Task: estimate the PBEsol result for Fe2NiGa inverse Heusler alloy.
Answer: calculated bandgap energy 0.00 eV

Task: estimate the PBEsol result for Lu6InPbC2 (space group P4/mmm, No. 123) (2/2 superlattice).
Answer: DOS near E_F (about ±0.4 eV) 0.288 states/eV per atom